Relaxed structures from a DFT study of a Ge dangling bond (backed by three Ge) near the interface of Al2O3 on Ge(001)

They can include metastable forms and reference structures, such as a clean host or a free molecule. Learned potentials proposed many of the starting structures, and made any amorphous part.

A reaction's end (Al52ClGe96H4O90, net moment 1 μB), relaxed in HSE06:
243
Lattice="11.3521 0 0 0 11.3521 0 0.9681 0.4424 29.8057" pbc="T T T"
O 8.502 8.714 0.086
Ge 4.979 10.539 0.442
Ge 4.097 4.185 0.504
Ge 7.436 1.405 0.74
Ge 1.872 1.804 0.678
Ge 10.663 4.865 0.669
Ge 1.1 6.59 0.824
Ge 7.411 7.428 0.791
Ge 9.835 9.669 0.885
Ge 5.913 2.993 1.836
Ge 3.282 0.223 1.928
Ge 0.201 3.005 2.011
Ge 8.813 5.807 2.012
Ge 5.8 8.767 1.985
Ge 3.004 5.739 2.065
Ge 0.196 8.464 2.112
Ge 8.737 0.04 2.226
Ge 7.304 4.401 3.341
Ge 1.721 10.079 3.278
Ge 4.449 7.244 3.375
Ge 10.213 1.533 3.46
Ge 4.587 1.604 3.451
Ge 1.685 4.286 3.53
Ge 10.14 7.167 3.601
Ge 7.292 9.968 3.558
Ge 0.333 0.118 4.814
Ge 8.725 2.961 4.808
Ge 5.921 5.839 4.793
Ge 3.049 8.653 4.807
Ge 5.938 0.138 4.89
Ge 3.14 2.926 4.918
Ge 0.254 5.728 4.91
Ge 8.741 8.612 4.97
Ge 1.708 1.51 6.31
Ge 7.36 1.548 6.295
Ge 10.157 4.34 6.282
Ge 4.539 4.41 6.268
Ge 1.659 7.219 6.269
Ge 7.32 7.185 6.325
Ge 4.487 10.056 6.25
Ge 10.22 10.075 6.264
Ge 8.806 0.137 7.696
Ge 11.599 2.943 7.687
Ge 5.94 2.978 7.697
Ge 3.104 5.813 7.68
Ge 8.772 5.772 7.708
Ge 11.597 8.631 7.694
Ge 5.909 8.654 7.686
Ge 3.115 11.446 7.717
Ge 4.532 1.537 9.126
Ge 10.209 1.545 9.133
Ge 1.677 4.382 9.102
Ge 7.377 4.361 9.124
Ge 4.507 7.234 9.102
Ge 10.181 7.207 9.134
Ge 1.675 10.041 9.1
Ge 7.36 10.062 9.106
Ge 3.063 2.926 10.528
Ge 8.784 2.95 10.549
Ge 5.961 5.821 10.474
Ge 3.075 8.631 10.51
Ge 8.76 8.637 10.546
Ge 11.65 11.482 10.511
Ge 11.63 5.803 10.555
Ge 5.988 11.506 10.556
Ge 4.538 4.388 11.828
Ge 4.49 10.068 11.881
Ge 10.208 10.105 11.897
Ge 1.662 1.512 12.019
Ge 7.418 1.553 12.032
Ge 10.234 4.333 11.962
Ge 7.327 7.203 11.969
Ge 1.678 7.263 11.988
Ge 5.92 3.044 13.315
Ge 3.157 5.769 13.265
Ge 8.812 5.77 13.333
Ge 5.85 8.661 13.313
Ge 11.61 8.766 13.366
Ge 3.127 11.428 13.4
Ge 8.936 11.508 13.429
Ge 11.534 2.857 13.474
Ge 7.336 10.089 14.609
Ge 4.637 1.496 14.728
Ge 1.785 4.308 14.652
Ge 10.176 7.303 14.691
Ge 7.442 4.315 14.788
Ge 4.463 7.195 14.762
Ge 1.64 10.15 14.931
Ge 10.118 1.611 15.166
Ge 11.76 5.891 15.844
Ge 6.443 0.503 15.983
Ge 6.256 6.056 16.003
Ge 8.544 8.578 16.033
Ge 3.098 2.791 16.114
Ge 2.782 8.357 16.164
Ge 7.938 2.472 16.39
Ge 0.576 0.441 16.575
O 7.449 7.25 16.674
O 1.503 7.063 16.821
H 11.043 5.217 17.028
O 1.765 1.911 17.093
O 6.396 3.14 17.389
O 9.105 9.5 17.372
H 5.924 11.515 17.368
O 3.611 9.113 17.464
O 3.588 3.536 17.651
O 5.79 5.844 17.729
O 8.722 2.33 18.068
O 11.719 11.005 18.091
O 6.497 9.166 18.208
Al 5.269 4.215 18.407
Al 6.616 7.357 18.545
Al 1.853 3.15 18.585
Al 1.006 6.756 18.588
Al 4.802 9.179 18.69
O 1.706 5.09 18.804
Al 7.074 2.408 18.99
O 11.423 3.067 18.995
Al 8.368 9.375 18.984
O 5.817 1.262 19.215
O 1.276 8.329 19.175
O 10.767 6.203 19.33
O 8.162 7.578 19.378
Al 11.716 9.785 19.385
Al 9.885 2.223 19.557
O 5.085 7.684 19.575
O 6.621 3.942 19.741
O 4.38 4.753 19.834
O 10.081 9.168 19.822
O 4.476 10.4 19.922
Al 11.215 4.582 20.046
O 7.742 10.656 20.053
O 2.493 3.016 20.241
Al 6.055 11.28 20.213
Al 2.726 4.934 20.326
Al 9.808 7.443 20.306
O 8.136 1.885 20.362
O 10.29 0.709 20.592
O 9.786 3.738 20.702
O 1.379 10.701 20.704
Al 5.637 4.411 21.143
O 2.988 6.59 21.052
Al 3.122 10.488 21.088
O 1.084 4.991 21.278
Al 4.563 7.505 21.272
Al 8.559 0.318 21.368
Al 8.425 3.109 21.624
Al 11.654 0.444 21.679
O 5.682 6.115 21.678
O 11.214 7.42 21.69
O 8.812 6.98 21.803
Al 2.755 2.397 21.887
Al 1.436 6.643 21.901
O 3.484 0.659 22.017
O 3.535 9.009 22.003
O 6.298 11.515 21.985
O 4.573 3.281 22.064
O 6.273 8.497 22.088
Al 7.102 6.96 22.267
O 1.013 1.887 22.363
O 7.257 4.17 22.354
O 8.827 1.675 22.608
O 8.521 10.333 22.679
Al 10.09 7.137 23.014
Al 4.946 0.602 23.057
Al 6.78 9.845 23.101
O 11.318 10.903 23.196
O 2.609 3.25 23.532
O 1.809 6.721 23.551
Al 4.334 3.438 23.814
Al 3.868 9.094 23.759
O 7.4 6.405 23.922
Al 9.792 10.245 23.946
O 5.149 10.38 23.86
Al 0.947 2.683 24.09
Al 7.134 4.537 24.117
O 10.513 5.818 24.132
O 10.033 8.464 24.16
O 4.87 1.815 24.322
Al 8.908 1.848 24.328
O 4.473 7.615 24.32
O 10.365 2.896 24.434
O 5.314 4.753 24.514
Al 1.077 10.938 24.622
O 7.425 2.751 24.66
Al 0.894 5.95 24.706
O 2.636 10.072 24.662
O 7.14 9.073 24.82
O 9.104 11.553 24.989
O 1.356 1.261 25.133
O 0.896 4.261 25.224
Al 10.041 4.469 25.24
Al 4.835 6.325 25.364
Al 7.6 7.403 25.355
O 8.296 4.72 25.562
O 11.276 10.012 25.616
Al 10.704 8.209 25.907
Al 5.267 1.485 26.069
O 12.066 7.017 26.1
Al 6.441 9.949 26.243
O 6.641 11.701 26.158
O 6.281 6.79 26.423
O 9.022 7.577 26.366
Al 3.278 10.223 26.387
O 3.759 0.663 26.535
Al 7.456 3.308 26.466
O 3.574 5.93 26.53
Al 8.433 11.609 26.685
O 5.794 2.943 26.841
Al 2.146 1.512 26.874
O 8.695 2.1 26.885
O 2.761 3.2 26.897
O 4.895 9.629 26.929
Al 1.015 3.959 27.026
O 10.562 4.546 26.972
O 2.748 8.607 27.021
O 1.695 11.015 27.243
Al 2.151 6.925 27.271
O 7.933 9.917 27.282
O 11.823 2.314 27.444
Al 11.316 10.411 27.444
H 9.939 4.896 27.621
O 10.686 8.782 27.645
O 10.006 11.554 27.613
Al 3.547 4.542 27.768
Al 10.172 1.94 27.906
Al 8.942 8.589 27.907
O 1.778 5.214 28.01
Al 6.297 6.648 28.226
Al 3.951 8.652 28.441
Cl 7.841 4.67 28.474
O 5.087 5.26 28.625
O 7.932 7.453 28.89
H 5.59 10.524 28.862
O 2.625 7.379 29.004
O 5.355 7.844 29.014
Al 2.122 10.978 29.011
O 2.375 1.336 29.06
O 11.779 10.619 29.298
O 9.694 2.409 29.507
O 3.374 9.965 29.47
O 3.727 3.585 29.643
O 7.29 0.724 29.741

A reaction's end (Al52ClGe96H4O90, net moment 1 μB), relaxed in HSE06:
243
Lattice="11.3521 0 0 0 11.3521 0 0.9681 0.4424 29.8057" pbc="T T T"
O 8.492 8.788 0.091
Ge 4.429 4.2 0.483
Ge 5.054 10.5 0.476
Ge 2.109 1.946 0.567
Ge 10.591 4.893 0.633
Ge 7.498 1.385 0.693
Ge 1.174 6.462 0.846
Ge 7.51 7.415 0.796
Ge 9.895 9.675 0.843
Ge 3.379 0.252 1.926
Ge 5.997 2.891 1.929
Ge 3.17 5.705 1.999
Ge 0.252 8.41 2.045
Ge 5.912 8.757 2.027
Ge 8.861 5.77 2.116
Ge 8.839 0.045 2.19
Ge 0.476 2.964 2.153
Ge 1.764 10.065 3.226
Ge 7.35 4.357 3.405
Ge 4.528 7.242 3.378
Ge 10.326 1.502 3.461
Ge 4.658 1.559 3.52
Ge 1.878 4.336 3.585
Ge 10.211 7.183 3.615
Ge 7.395 9.999 3.565
Ge 8.832 2.943 4.821
Ge 5.971 5.822 4.823
Ge 3.111 8.66 4.788
Ge 0.402 11.417 4.83
Ge 6.024 0.112 4.934
Ge 0.351 5.748 4.915
Ge 3.241 2.909 4.985
Ge 8.813 8.616 4.985
Ge 1.765 1.488 6.317
Ge 7.451 1.539 6.314
Ge 10.25 4.341 6.279
Ge 4.621 4.405 6.322
Ge 1.735 7.234 6.283
Ge 7.383 7.181 6.328
Ge 4.551 10.035 6.261
Ge 10.286 10.055 6.298
Ge 8.873 0.123 7.721
Ge 0.311 2.93 7.695
Ge 6.03 2.967 7.723
Ge 3.164 5.812 7.7
Ge 8.844 5.766 7.702
Ge 0.313 8.62 7.721
Ge 5.966 8.635 7.7
Ge 3.181 11.433 7.726
Ge 4.595 1.53 9.131
Ge 10.267 1.543 9.147
Ge 1.731 4.375 9.11
Ge 7.452 4.364 9.137
Ge 4.564 7.228 9.122
Ge 10.238 7.196 9.144
Ge 1.736 10.039 9.114
Ge 7.41 10.052 9.115
Ge 3.119 2.919 10.53
Ge 6.019 5.812 10.484
Ge 3.127 8.625 10.524
Ge 0.353 11.478 10.519
Ge 8.84 2.946 10.564
Ge 11.677 5.79 10.564
Ge 8.807 8.626 10.551
Ge 6.038 11.497 10.566
Ge 4.585 4.382 11.831
Ge 4.536 10.067 11.89
Ge 10.252 10.101 11.894
Ge 1.711 1.51 12.023
Ge 7.462 1.549 12.038
Ge 10.281 4.329 11.975
Ge 7.372 7.2 11.978
Ge 1.719 7.257 11.992
Ge 5.952 3.032 13.321
Ge 3.198 5.766 13.265
Ge 8.853 5.768 13.34
Ge 5.889 8.657 13.319
Ge 11.642 8.758 13.364
Ge 3.164 11.422 13.405
Ge 8.981 11.505 13.428
Ge 11.576 2.849 13.475
Ge 1.818 4.307 14.646
Ge 7.377 10.089 14.604
Ge 4.661 1.491 14.738
Ge 10.205 7.306 14.698
Ge 7.459 4.329 14.784
Ge 4.484 7.204 14.764
Ge 1.658 10.153 14.923
Ge 10.136 1.624 15.161
Ge 11.787 5.886 15.837
Ge 6.472 0.497 15.978
Ge 6.27 6.063 16.001
Ge 8.563 8.576 16.041
Ge 3.112 2.788 16.112
Ge 2.786 8.36 16.16
Ge 7.926 2.49 16.375
Ge 0.579 0.442 16.561
O 7.466 7.249 16.674
O 1.513 7.066 16.821
H 11.064 5.205 17.014
O 1.769 1.912 17.083
O 6.367 3.152 17.37
O 9.098 9.503 17.385
H 5.979 11.514 17.373
O 3.596 9.131 17.461
O 3.577 3.553 17.645
O 5.785 5.856 17.723
O 8.696 2.348 18.044
O 11.707 10.993 18.066
O 6.477 9.161 18.199
Al 5.242 4.232 18.397
Al 6.597 7.361 18.549
Al 1.832 3.158 18.566
Al 0.985 6.763 18.584
Al 4.785 9.188 18.688
O 1.68 5.096 18.793
Al 7.035 2.413 18.965
O 11.401 3.07 18.969
Al 8.348 9.375 18.991
O 5.782 1.26 19.191
O 1.256 8.332 19.174
O 10.743 6.215 19.319
O 8.137 7.582 19.387
Al 11.691 9.785 19.37
Al 9.852 2.237 19.525
O 5.055 7.689 19.57
O 6.583 3.944 19.731
O 4.355 4.792 19.82
O 10.059 9.168 19.832
O 4.452 10.402 19.923
Al 11.186 4.586 20.017
O 7.704 10.66 20.048
O 2.485 3.022 20.212
Al 6.022 11.295 20.214
O 8.098 1.894 20.327
Al 2.696 4.934 20.318
Al 9.78 7.441 20.325
O 10.254 0.716 20.536
O 9.746 3.753 20.657
O 1.355 10.71 20.674
Al 5.606 4.441 21.132
O 2.934 6.587 21.063
Al 3.09 10.487 21.079
Al 8.54 0.327 21.341
O 1.048 4.969 21.261
Al 4.505 7.506 21.254
Al 11.616 0.461 21.623
Al 8.379 3.138 21.579
O 5.635 6.143 21.691
O 11.148 7.374 21.711
O 8.757 6.992 21.812
Al 2.712 2.406 21.861
Al 1.377 6.611 21.911
O 3.434 0.666 22.004
O 3.5 9.001 21.997
O 6.247 11.536 21.984
O 4.549 3.313 22.054
O 6.229 8.528 22.107
O 0.956 1.914 22.299
O 7.242 4.235 22.319
Al 7.054 6.996 22.276
O 8.791 1.696 22.551
O 8.488 10.36 22.671
Al 10.018 7.118 23.049
Al 4.89 0.615 23.051
Al 6.749 9.885 23.103
O 11.266 10.908 23.117
O 2.556 3.272 23.478
O 1.704 6.689 23.567
Al 4.275 3.476 23.799
Al 3.845 9.08 23.754
O 7.366 6.456 23.943
O 5.094 10.394 23.854
Al 0.876 2.717 24.023
Al 9.76 10.28 23.957
Al 7.086 4.605 24.08
O 10.363 5.803 24.222
O 9.99 8.481 24.157
O 4.795 1.842 24.301
Al 8.84 1.859 24.263
O 10.275 2.913 24.396
O 4.406 7.611 24.395
O 7.342 2.781 24.541
O 5.278 4.788 24.515
Al 1.045 10.931 24.515
O 2.574 10.023 24.636
Al 12.109 5.944 24.717
O 7.099 9.13 24.827
O 1.308 1.251 25.011
O 8.998 11.592 24.968
O 0.852 4.256 25.173
Al 9.912 4.409 25.37
Al 4.861 6.348 25.442
Al 7.596 7.479 25.368
O 11.2 10.117 25.528
O 8.134 4.722 25.646
Al 10.682 8.295 25.909
Al 5.137 1.487 26.043
O 12.005 7.03 26.104
O 6.537 0.396 26.152
Al 7.269 3.256 26.295
Al 6.373 9.994 26.252
O 9.005 7.661 26.385
Al 3.207 10.147 26.37
O 3.692 0.589 26.457
O 6.301 6.889 26.472
Al 2.091 1.451 26.704
O 2.743 3.099 26.657
O 3.733 5.881 26.723
Al 8.352 11.695 26.696
O 5.629 2.994 26.802
O 8.465 2.161 26.883
Al 0.882 3.836 26.946
O 4.837 9.605 26.945
O 10.422 4.03 27.016
O 2.696 8.526 27.013
O 1.664 11.004 27.211
Al 2.082 6.843 27.303
O 7.862 9.995 27.302
Al 11.229 10.642 27.385
O 9.939 0.43 27.541
O 11.912 2.159 27.456
Al 3.433 4.352 27.615
O 10.618 9.024 27.573
Al 10.1 2.286 27.727
O 1.751 5.072 27.872
Al 8.924 8.696 27.911
Al 6.345 6.849 28.282
Al 3.839 8.623 28.452
Cl 10.774 6.627 28.826
O 6.242 5.213 28.894
O 7.914 7.543 28.897
H 5.561 10.444 28.939
O 2.582 7.276 29.005
Al 2.096 11.065 28.982
O 2.542 1.386 29.068
O 5.206 7.807 29.083
O 11.735 10.8 29.277
O 9.565 2.574 29.4
O 3.961 3.765 29.39
O 3.25 9.941 29.455
O 7.313 0.707 29.731
H 11.329 4.012 29.719

A reaction's end (Al52ClGe96H3O90), relaxed in HSE06:
242
Lattice="11.3521 0 0 0 11.3521 0 0.9681 0.4424 29.8057" pbc="T T T"
O 8.546 8.75 0.09
Ge 2.088 1.951 0.511
Ge 4.408 4.234 0.473
Ge 5.016 10.563 0.465
Ge 7.484 1.426 0.671
Ge 7.481 7.465 0.831
Ge 1.151 6.634 0.872
Ge 9.886 9.727 0.86
Ge 10.632 5.038 0.953
Ge 3.363 0.336 1.921
Ge 0.303 3.016 1.88
Ge 5.996 2.956 1.914
Ge 3.129 5.762 1.965
Ge 5.863 8.814 2.009
Ge 0.252 8.54 2.106
Ge 8.783 0.083 2.185
Ge 8.823 5.941 2.264
Ge 1.764 10.17 3.253
Ge 10.283 1.579 3.392
Ge 1.747 4.343 3.441
Ge 7.319 4.422 3.421
Ge 4.49 7.281 3.36
Ge 4.647 1.637 3.51
Ge 7.346 10.042 3.562
Ge 10.21 7.332 3.703
Ge 0.365 0.176 4.801
Ge 8.807 2.996 4.802
Ge 5.929 5.881 4.822
Ge 3.091 8.712 4.778
Ge 5.986 0.17 4.924
Ge 3.153 2.987 4.902
Ge 0.326 5.784 4.884
Ge 8.77 8.723 5.034
Ge 1.741 1.559 6.3
Ge 7.422 1.592 6.297
Ge 10.225 4.391 6.264
Ge 4.546 4.456 6.279
Ge 7.352 7.231 6.328
Ge 1.71 7.274 6.258
Ge 4.528 10.082 6.255
Ge 10.263 10.165 6.298
Ge 3.147 0.131 7.703
Ge 8.842 0.198 7.729
Ge 0.286 2.986 7.686
Ge 5.974 3.018 7.682
Ge 8.814 5.808 7.691
Ge 3.13 5.863 7.692
Ge 0.28 8.674 7.686
Ge 5.939 8.683 7.699
Ge 4.566 1.57 9.112
Ge 10.246 1.601 9.147
Ge 1.705 4.422 9.104
Ge 7.41 4.4 9.109
Ge 10.212 7.244 9.123
Ge 4.538 7.269 9.114
Ge 1.709 10.079 9.093
Ge 7.389 10.097 9.108
Ge 11.678 0.16 10.504
Ge 3.093 2.955 10.517
Ge 5.991 5.846 10.471
Ge 3.098 8.663 10.51
Ge 8.784 8.663 10.541
Ge 6.01 0.183 10.552
Ge 8.803 2.99 10.551
Ge 11.649 5.833 10.552
Ge 4.565 4.41 11.821
Ge 4.513 10.095 11.878
Ge 10.233 10.13 11.885
Ge 1.69 1.536 12.01
Ge 7.44 1.577 12.026
Ge 10.254 4.365 11.961
Ge 7.351 7.226 11.964
Ge 1.699 7.288 11.982
Ge 5.933 3.056 13.309
Ge 3.174 5.786 13.255
Ge 8.828 5.792 13.333
Ge 5.866 8.678 13.307
Ge 11.624 8.783 13.356
Ge 3.143 11.445 13.395
Ge 8.957 11.525 13.418
Ge 11.55 2.871 13.46
Ge 1.8 4.318 14.637
Ge 7.359 10.098 14.596
Ge 4.651 1.506 14.723
Ge 10.191 7.321 14.687
Ge 7.45 4.331 14.777
Ge 4.473 7.212 14.754
Ge 1.652 10.159 14.919
Ge 10.129 1.628 15.154
Ge 11.769 5.895 15.828
Ge 6.456 0.504 15.968
Ge 6.259 6.061 15.99
Ge 8.548 8.578 16.029
Ge 3.102 2.792 16.101
Ge 2.777 8.357 16.157
Ge 7.93 2.483 16.368
Ge 0.575 0.435 16.559
O 7.46 7.242 16.661
O 1.506 7.059 16.816
H 11.044 5.217 17.006
O 1.765 1.905 17.074
O 6.373 3.132 17.369
O 9.093 9.495 17.377
H 5.954 11.522 17.362
O 3.59 9.114 17.465
O 3.579 3.539 17.638
O 5.787 5.839 17.715
O 8.703 2.327 18.04
O 11.713 10.976 18.064
O 6.476 9.139 18.196
Al 5.25 4.212 18.392
Al 6.601 7.339 18.544
Al 1.837 3.137 18.564
Al 0.986 6.736 18.581
Al 4.785 9.16 18.685
O 1.687 5.073 18.793
Al 7.044 2.387 18.962
O 11.407 3.045 18.971
Al 8.355 9.349 18.984
O 5.791 1.234 19.192
O 1.259 8.304 19.175
O 10.747 6.184 19.321
O 8.143 7.557 19.379
Al 11.697 9.76 19.365
Al 9.861 2.204 19.526
O 5.061 7.661 19.569
O 6.595 3.919 19.727
O 4.363 4.761 19.819
O 10.065 9.14 19.823
O 4.457 10.373 19.92
Al 11.19 4.558 20.023
O 7.71 10.627 20.043
O 2.492 2.994 20.211
Al 6.028 11.264 20.209
O 8.111 1.86 20.319
Al 2.704 4.906 20.319
Al 9.785 7.414 20.321
O 10.265 0.677 20.54
O 9.757 3.716 20.666
O 1.361 10.67 20.678
Al 5.616 4.405 21.129
O 2.948 6.553 21.072
Al 3.098 10.45 21.079
O 1.056 4.943 21.263
Al 4.522 7.471 21.255
Al 8.549 11.636 21.333
Al 11.623 0.412 21.634
Al 8.389 3.094 21.582
O 5.648 6.103 21.69
O 11.157 7.349 21.709
O 8.768 6.953 21.809
Al 2.73 2.364 21.854
Al 1.387 6.586 21.913
O 3.452 0.627 22
O 4.564 3.275 22.049
O 3.513 8.964 21.994
O 6.259 11.489 21.981
O 6.24 8.483 22.11
O 0.977 1.861 22.3
O 7.254 4.19 22.325
Al 7.067 6.951 22.281
O 8.789 1.643 22.543
O 8.5 10.309 22.664
Al 4.904 0.569 23.049
Al 10.031 7.073 23.045
Al 6.76 9.841 23.101
O 11.273 10.857 23.135
O 2.578 3.216 23.476
O 1.701 6.675 23.573
Al 3.857 9.034 23.749
Al 4.296 3.429 23.797
O 7.387 6.411 23.949
O 5.108 10.348 23.855
Al 0.899 2.659 24.019
Al 9.762 10.216 23.954
Al 7.103 4.555 24.086
O 10.38 5.749 24.208
O 9.993 8.422 24.172
O 4.827 1.799 24.295
Al 8.863 1.799 24.252
O 10.3 2.853 24.353
O 4.427 7.567 24.387
O 7.375 2.727 24.547
O 5.297 4.743 24.517
Al 1.049 10.878 24.538
O 2.588 9.982 24.628
Al 12.123 5.893 24.713
O 7.127 9.087 24.83
O 1.316 1.2 25.029
O 9.028 11.538 24.968
O 0.878 4.203 25.152
Al 9.933 4.339 25.327
Al 4.89 6.311 25.439
Al 7.632 7.438 25.37
O 8.161 4.669 25.642
O 11.221 10.034 25.56
Al 10.707 8.227 25.933
Al 5.171 1.438 26.037
O 12.008 6.949 26.128
O 6.57 11.695 26.15
Al 7.307 3.197 26.302
Al 6.406 9.944 26.262
O 3.72 0.543 26.437
O 9.031 7.609 26.411
Al 3.238 10.105 26.353
O 6.329 6.859 26.471
O 2.77 3.057 26.64
Al 2.125 1.403 26.723
O 3.76 5.847 26.723
Al 8.388 11.641 26.698
O 5.665 2.941 26.799
O 8.493 2.096 26.903
Al 0.909 3.782 26.93
O 10.446 3.92 26.949
O 2.744 8.467 26.963
O 4.868 9.57 26.958
O 1.697 10.94 27.212
Al 2.111 6.796 27.285
O 7.904 9.944 27.31
Al 11.265 10.55 27.409
O 11.958 2.113 27.491
O 9.982 11.71 27.538
Al 3.446 4.316 27.601
O 10.69 8.902 27.632
Al 10.142 2.221 27.731
O 1.767 5.032 27.855
Al 8.969 8.651 27.934
Al 6.37 6.822 28.281
Al 3.851 8.587 28.426
O 6.266 5.188 28.888
O 7.935 7.527 28.923
H 5.529 10.496 28.928
O 2.631 1.334 29.007
Cl 10.485 5.844 28.951
O 2.492 7.311 28.989
Al 2.133 11.025 28.979
O 5.189 7.737 29.074
O 11.768 10.782 29.285
O 9.618 2.546 29.402
O 3.967 3.764 29.367
O 3.276 9.893 29.451
O 7.29 0.754 29.714
